Simulation summary

r2SCAN+rVV10//rev-vdW-DF2 run on the reaction Rh(C2H4)2(acac)* → Rh(C2H4)(acac)* + C2H4* on Rh(111) precovered with 10.2 Si per nm², 1.57 nm² cell, acac: acetylacetonate (remark: the same calculation in rev-vdW-DF2 missed its lab check on clean surfaces' barriers; the surface itself rearranges; a bond is so stretched that an adsorbate may be little more than its pieces; an adsorbed state may be short-lived; no saddle was found on the path; the slab's lower magnetic state isn't used; further bonds break past the saddle) finished: energy of the proposed path's top above the adsorbed reactant = 0.73 eV
optB88-vdW//rev-vdW-DF2 run on surface reaction O3_ads → O2_ads + O_ads on Ir(111) with 2.9 × 10¹⁴ cm⁻² of preadsorbed PF3, slab cell with a surface area of 1.03 nm² (remark: the same calculation in rev-vdW-DF2 missed its lab check on clean surfaces' barriers; a stray imaginary mode, so a lower structure may lie near; an adsorbed state may be short-lived; it may split as it lands; no saddle, as the path falls straight to the products; the top lies below the separated reactants or products) finished: energy of the proposed path's top above the adsorbed reactant = -0.02 eV